wurtzite CoO(0001) with 5.7 bridging OH per nm² (a model of cobalt's native oxide), reaction [C4H9O3P]H* + Ru(EtCp)2 → [C4H9O3P]Ru(EtCp)* + EtCpH (Ru(EtCp)2 = bis(ethylcyclopentadienyl)ruthenium) at a full inhibitor layer of butylphosphonic acid (bound by BuPO3H2 → PC4H10O3* + H*; 2.8 per nm²), 1.40 nm² cell, gas at 10 Pa / transition-state theory on rev-vdW-DF2//r2SCAN+rVV10 (remark: not checked against measurements; an unconfirmed saddle; the product can fall back, so it assumes a further step that takes 1 s; the separated products may be too high; this method nearly closes the oxide's gap; with estimated vibrations) / log10 of the net rate per site in s⁻¹, ignoring competing reactions (150 °C): -15.4 / log10 of the net rate per site in s⁻¹, ignoring competing reactions (250 °C): -11.6 / log10 of the net rate per site in s⁻¹, ignoring competing reactions (350 °C): -9.1
clean TiN(100), reaction SiMe2(C2H4CF3)(NMe2) → C7H15F3NSi* + H* (by C-H scission, with the H going to the surface's N; SiMe2(C2H4CF3)(NMe2) = (dimethylamino)dimethyl(3,3,3-trifluoropropyl)silane), in-plane cell area 1.16 nm² / r2SCAN+rVV10 (remark: not checked against measurements) / reaction energy (from the separated reactants to the adsorbed products, with the surface annealed): -0.61 eV
α-cristobalite SiO2(101) with 4.9 single silanols per nm², reaction O-H* + Hf(MeCp)2Me(OMe) → O-Hf(MeCp)2Me* + MeOH (Hf(MeCp)2Me(OMe) = methoxo(methyl)bis(methylcyclopentadienyl)hafnium), 1.63 nm² cell, gas at 10 Pa / transition-state theory on optB88-vdW//r2SCAN+rVV10 (remark: r2SCAN+rVV10 missed its lab check on sticking probabilities) / log10 of the net rate per site in s⁻¹, ignoring competing reactions (150 °C): 4.1 / log10 of the net rate per site in s⁻¹, ignoring competing reactions (250 °C): 3.9 / log10 of the net rate per site in s⁻¹, ignoring competing reactions (350 °C): 2.8 / log10 of the net rate per site in s⁻¹, ignoring competing reactions (450 °C): 1.8
a-Ta2O5 (4.7 OH nm⁻²) bearing O-Ru(dmpd)* from O-H* + Ru(dmpd)2 → O-Ru(dmpd)* + Hdmpd, reaction Ru(dmpd)* + H2 → RuH* + Hdmpd, 1.27 nm² surface unit cell, gas-phase pressure of 10 Pa / transition-state theory on rev-vdW-DF2//r2SCAN+rVV10 (remark: not checked against measurements; one patch of a glass that a learned potential made; the precursor's own reaction is doubtful; the reference surface relaxed to a lower form; the slab has a lower form) / Arrhenius activation energy of desorption of the gaseous product (250 °C): 3.02 eV / log10 of the rate constant of desorption of the gaseous product in s⁻¹ (250 °C): -8.9
θ-TaN(0001) with 1 ML NH on the next-layer N sites, MoCl5 adsorbed, 0.89 nm² surface unit cell, gas-phase pressure of 10 Pa / transition-state theory on optB88-vdW//r2SCAN+rVV10 (remark: not checked against measurements; crowded by its periodic images; includes a change of the surface's moments; its electronic state is in doubt; the adsorbed molecule is an ion) / log10 of the equilibrium fractional coverage by the intact molecule, ignoring reactions (250 °C): 0.0
bare Cu(111), reaction [C8H17O3P]H* + RuO4 → [C8H17O3P]RuO3(OH)* at a full inhibitor layer of octylphosphonic acid (bound by OctPO3H2 → PC8H18O3* + ½ H2; 5.4 per nm²), less one molecule per cell,, 1.48 nm² cell / r2SCAN+rVV10 (remark: the reference layer relaxed to a lower form) / reacting H-O distance at the transition state (shorter of two): 1.18 Å / reacting H-O distance at the transition state (longer of two): 1.24 Å / reacting Ru-O distance at the transition state: 2.82 Å
amorphous Al2O3 surface with an OH density of 7.2 nm⁻², reaction O-H* + SiHCl3 → O-SiHCl2* + HCl, in-plane cell area 1.11 nm² / ωB97M-V//r2SCAN+rVV10 (remark: r2SCAN+rVV10 missed its lab check on barriers; a lower path may exist; an adduct forms first, over the path's highest saddle; one patch of a glass that a learned potential made; the slab has a lower form) / transition-state energy of an earlier step on adsorption (relative to the separated reactants): -0.46 eV
hydroxylated monoclinic ZrO2(-111) (4.5 bridging OH per nm²) bearing the product of O-H* + MoOF4 → O-MoOF3* + HF, reaction MoOF3* + H2 → MoHOF2* + HF, 1.33 nm² surface unit cell, gas-phase pressure of 10 Pa / transition-state theory on optB88-vdW//r2SCAN+rVV10 (remark: not checked against measurements; includes a rearrangement of the surface; the saddle may be that of another motion) / log10 of the net rate per site in s⁻¹, ignoring competing reactions (150 °C): -13.0 / log10 of the net rate per site in s⁻¹, ignoring competing reactions (250 °C): -9.9 / log10 of the net rate per site in s⁻¹, ignoring competing reactions (350 °C): -7.8 / log10 of the net rate per site in s⁻¹, ignoring competing reactions (450 °C): -6.3
clean (0001) surface of cobalt, reaction Si(nPr)(OMe)3 → Si(nPr)(OMe)2* + OMe* (Si(nPr)(OMe)3 = trimethoxy(propyl)silane), 1.47 nm² surface unit cell, gas-phase pressure of 10 Pa / transition-state theory on r2SCAN+rVV10 (remark: this method missed its lab check on sticking probabilities; a higher saddle may lie on the way; a lower path may exist; the product can fall back, so it assumes a further step that takes 1 s) / log10 of the net rate per site in s⁻¹, ignoring competing reactions (150 °C): 0.8 / log10 of the net rate per site in s⁻¹, ignoring competing reactions (250 °C): -1.3 / log10 of the net rate per site in s⁻¹, ignoring competing reactions (350 °C): -3.6 / log10 of the net rate per site in s⁻¹, ignoring competing reactions (450 °C): -5.3
bare Ru(0001), reaction Hf(MeCp)2Me2 → C14H19Hf* + H* (by C-H scission; Hf(MeCp)2Me2 = dimethylbis(methylcyclopentadienyl)hafnium), 1.57 nm² cell, gas at 10 Pa / transition-state theory on rev-vdW-DF2//r2SCAN+rVV10 (remark: this method missed its lab check on sticking probabilities; a higher saddle may lie on the way; a lower path may exist; assumes that the H is carried off; the adsorbed molecule has a nearly broken bond; with estimated vibrations) / log10 of the net rate per site in s⁻¹, ignoring competing reactions (150 °C): 4.1 / log10 of the net rate per site in s⁻¹, ignoring competing reactions (250 °C): 4.1 / log10 of the net rate per site in s⁻¹, ignoring competing reactions (350 °C): 4.0 / log10 of the net rate per site in s⁻¹, ignoring competing reactions (450 °C): 4.0
non-crystalline HfO2 (OH coverage 6.7 nm⁻²) carrying the Mo(cht)(CO)2* fragment of Mo(cht)(CO)3 → Mo(cht)(CO)2* + CO, reaction Mo(cht)(CO)2* + H2 → MoH(CO)2(cht·H)*, 1.19 nm² surface unit cell, gas-phase pressure of 10 Pa / transition-state theory on ωB97M-V//r2SCAN+rVV10 (remark: not checked against measurements; a barrierless path may exist; a lower path may exist; one patch of a glass that a learned potential made; the precursor's own reaction is doubtful; the product can fall back, so it assumes a further step that takes 1 s; the reference surface relaxed to a lower form; the saddle may be that of another motion; the surface rearranged as it relaxed) / log10 of the net rate per site in s⁻¹, ignoring competing reactions (150 °C): -15.2 / log10 of the net rate per site in s⁻¹, ignoring competing reactions (250 °C): -14.1 / log10 of the net rate per site in s⁻¹, ignoring competing reactions (350 °C): -13.6 / log10 of the net rate per site in s⁻¹, ignoring competing reactions (450 °C): -13.2
Si0.5Ge0.5(100) terminated with OH on the Si atom and H on the Ge atom of every dimer, on alternate sides of the row, reaction O-H* + MoF6 → O-MoF5* + HF, in-plane cell area 1.22 nm² / rev-vdW-DF2//r2SCAN+rVV10 (remark: r2SCAN+rVV10 missed its lab check on barriers; one random arrangement of the alloy) / transition-state energy (relative to the separated reactants): -0.29 eV
Mo(110) with a (2×1) overlayer of 0.5 ML O in threefold hollow sites, reaction RuCp2 → Ru(C5H5)* + C5H5* (RuCp2 = bis(cyclopentadienyl)ruthenium), in-plane cell area 1.12 nm² / r2SCAN+rVV10 (remark: this method missed its lab check on barriers; a higher saddle may lie on the way) / activation barrier (from the adsorbed state): 1.17 eV / transition-state energy (relative to the separated reactants): 0.33 eV
clean (111) surface of rhodium, bis(ethylcyclopentadienyl)ruthenium adsorbed on a full inhibitor layer of (dimethylamino)trimethylsilane (bound by SiMe3(NMe2) → SiC5H14N* + ½ H2; 2.0 per nm²), 0.99 nm² surface unit cell, gas-phase pressure of 10 Pa / transition-state theory on rev-vdW-DF2//r2SCAN+rVV10 (remark: not checked against measurements; crowded by its periodic images; its electronic state is in doubt; r2SCAN+rVV10's magnetism here may be an artefact; with estimated vibrations) / log10 of the equilibrium fractional coverage by the intact molecule, ignoring reactions (250 °C): -6.0
bare W(110), triisobutylaluminium adsorbed on a full inhibitor layer of aniline (bound by aniline → C6H6N* + ½ H2; 2.7 per nm²), less one molecule per cell,, 1.48 nm² cell / rev-vdW-DF2//r2SCAN+rVV10 (remark: not checked against measurements) / molecular adsorption energy (negative if bound): -1.56 eV
NH2/NH-terminated amorphous Si3N4 (4.3 NH2/nm², 4.3 NH/nm²), bis(ethylcyclopentadienyl)ruthenium adsorbed on a full inhibitor layer of phenol (bound by phenol → C6H5O* + H*; 1.7 per nm²), in-plane cell area 1.16 nm² / transition-state theory on ωB97M-V//r2SCAN+rVV10 (remark: not checked against measurements; one patch of a glass that a learned potential made; the slab has a lower form; with estimated vibrations) / Arrhenius activation energy of molecular desorption (250 °C): 1.09 eV / log10 of the rate constant of molecular desorption in s⁻¹ (150 °C): 5.2 / log10 of the rate constant of molecular desorption in s⁻¹ (250 °C): 7.7 / log10 of the rate constant of molecular desorption in s⁻¹ (350 °C): 9.4